Formula; Symmetry; Case; Functional; Remark; Surface energy [J/m2]; experiment
Ta₄CS₅; C2/m; (100)-oriented surface, 14.6 Å thick film; DFT (PBEsol); -; 0.36; -
LaPdAuGe₂; P4/nmm; (100)-oriented surface, 6.6 Å thick film; HSE06 hybrid DFT; doubtful: it includes the strain energy of another functional's geometry; 1.17; -
UV₂O₆; P3̄1m; (112̄0)-oriented surface, 9.9 Å thick film; DFT (PBEsol); -; 1.12; -
Y₂Cu₂O₅; C2/m; (010)-oriented surface, 5.8 Å thick film; DFT (PBEsol); -; 1.24; -
Hf₂Nb₃TiC₆; C2/m; (100)-oriented surface, 9.5 Å thick film; PET-OMat-S (machine-learned potential); -; 3.12; -
In₅GaP₆; C2; (100)-oriented surface, 6.2 Å thick film; DFT (PBEsol); -; 0.76; -
CoGaGe; P4/nmm; (100)-oriented surface, 9.8 Å thick film; SevenNet-l3i5 (machine-learned potential); -; 0.79; -
YZn₂Ga₂; I4/mmm; (100)-oriented surface, 6.1 Å thick film; DFT (PBEsol); doubtful: the cells may differ in a second way, such as a distortion that only some of them made, so their differences needn't come from the stated change; 1.23; -
MnP-type palladium monosilicide; -; (110)-oriented surface, 7.3 Å thick film; DFT (PBEsol); -; 1.59; -
barium thioaluminate; P4/nbm; (100)-oriented surface, 15.3 Å thick film; SevenNet-l3i5+D3(BJ) (machine-learned potential); -; 0.34; -
MnFeNi₂; R3m; (112̄0)-oriented surface, 7.3 Å thick film; SevenNet-l3i5 (machine-learned potential); -; 2.27; -
TiV₂; I4/mmm; (110)-oriented surface, 10.7 Å thick film; DFT (PBEsol); -; 2.38; -
TaFeRhZn; F4̄3m; (110)-oriented surface, 4.2 Å thick film; vdW-DF; doubtful: it includes the strain energy of another functional's geometry; 2.04; -
MnFeGe; Pmmn; (010)-oriented surface, 5.7 Å thick film; HSE06 hybrid DFT; doubtful: it includes the strain energy of another functional's geometry; 1.28; -
Ti₂TaCo₃; P4/mmm; (101)-oriented surface, 11.0 Å thick film; DFT (PBEsol); -; 2.61; -
Nb3Ru; Immm; (100) surface, 9.6 Å film; optB88-vdW; doubtful: it includes the strain energy of another functional's geometry; 2.82; -
cadmium metastannate; P2₁/m; (010)-oriented surface, 9.8 Å thick film; SG4; doubtful: it includes the strain energy of another functional's geometry; 1.07; -
CsVSe₃; C222₁; (110)-oriented surface, 12.9 Å thick film; DFT (PBEsol); -; 0.13; -
IrIn3; Pnma; (010) surface, 4.2 Å film; DFT (PBEsol); -; 1.07; -
ScTi2N2; Immm; (010) surface, 8.2 Å film; HSE06 hybrid DFT; doubtful: it includes the strain energy of another functional's geometry; 1.82; -
aluminum; -; (001)-oriented surface, 8.0 Å thick film; PET-OMAD-S (machine-learned potential); -; 1.08; Al (Fm-3m): mean surface energy 0.98 J/m² (solid-vapor surface)
InAu₃Sn; Pmmn; (100)-oriented surface, 3.7 Å thick film; DFT (PBEsol); -; 0.67; -
Zr₃PtNi₂Zn₃; P6̄2m; (101̄0)-oriented surface, 12.0 Å thick film; HISS; doubtful: it includes the strain energy of another functional's geometry; 2.21; -
In₅Al; Cmmm; (010)-oriented surface, 13.2 Å thick film; r2SCAN meta-GGA; -; 0.41; -